Computed values

a-HfO2 with an OH site density of 6.7 sites/nm², reaction O-[C3H9Si]* + Hf(OiPr)4 → O-Hf(OiPr)3* + [C3H9Si]OiPr (Hf(OiPr)4 = tetraisopropoxohafnium) at a full inhibitor layer of (dimethylamino)trimethylsilane (bound by SiMe3(NMe2) + H* → SiC3H9* + C2H7N; 2.5 per nm²), 1.19 nm² periodic slab model by rev-vdW-DF2//r2SCAN+rVV10 (remark: not checked against measurements; crowded by its periodic images; one patch of a glass that a learned potential made) => activation barrier (from the adsorbed state) 1.27 eV
bare TiN(100), reaction [C8H17O3P]H* + Ru(EtCp)2 → [C8H17O3P]Ru(EtCp)* + EtCpH (Ru(EtCp)2 = bis(ethylcyclopentadienyl)ruthenium) at a full inhibitor layer of octylphosphonic acid (bound by OctPO3H2 → PC8H18O3* + ½ H2; 5.0 per nm²), 1.78 nm² cell, gas at 10 Pa by transition-state theory on rev-vdW-DF2//r2SCAN+rVV10 (remark: not checked against measurements; from a constrained structure, not a true saddle; its electronic state is in doubt; with estimated vibrations) => log10 of the rate constant of the reaction from the adsorbed state in s⁻¹ (250 °C) -66.2
bare W(110), reaction AlEt3 → C6H14Al* + H* (by C-H scission; AlEt3 = triethylaluminium) at a full inhibitor layer of butanethiol (bound by BuSH → C4H9S* + ½ H2; 6.1 per nm²), less one molecule per cell,, 1.48 nm² cell by rev-vdW-DF2//r2SCAN+rVV10 (remark: not checked against measurements; the inhibitors move aside, over an unknown barrier; the reference layer relaxed to a lower form) => reaction energy (from the separated reactants to the adsorbed products) -0.23 eV
a-SiO2 with an OH site density of 4.1 sites/nm², reaction O-[C3H9Si]* + LaCp3 → O-La(C5H5)2* + [C3H9Si]C5H5 (LaCp3 = tris(cyclopentadienyl)lanthanum) at a full inhibitor layer of (dimethylamino)trimethylsilane (bound by SiMe3(NMe2) + H* → SiC3H9* + C2H7N; 2.8 per nm²), surface cell area 1.45 nm², p = 10 Pa by transition-state theory on rev-vdW-DF2//r2SCAN+rVV10 (remark: not checked against measurements; a higher saddle may lie on the way; from a constrained structure, not a true saddle; one patch of a glass that a learned potential made; the slab has a lower form; the true top may be higher; with estimated vibrations) => log10 of the net rate per site in s⁻¹, ignoring competing reactions (150 °C) -23.2, log10 of the net rate per site in s⁻¹, ignoring competing reactions (250 °C) -19.1, log10 of the net rate per site in s⁻¹, ignoring competing reactions (350 °C) -16.3
Ru(0001), with a quarter layer of O in hcp hollows (2×2), reaction [C4H9S]* + MoO2Cl2 → Cl* + [C4H9S]MoO2Cl at a full inhibitor layer of butanethiol (bound by BuSH → C4H9S* + ½ H2; 5.7 per nm²), less one molecule per cell,, 1.76 nm² cell, gas at 10 Pa by transition-state theory on rev-vdW-DF2//r2SCAN+rVV10 (remark: not checked against measurements; from a constrained structure, not a true saddle; the reference layer relaxed to a lower form; the top may be a constrained point on the way into the layer; with estimated vibrations) => log10 of the net rate per site in s⁻¹, ignoring competing reactions (250 °C) -5.3, log10 of the net rate per site in s⁻¹, ignoring competing reactions (400 °C) -3.0, log10 of the net rate per site in s⁻¹, ignoring competing reactions (550 °C) -2.0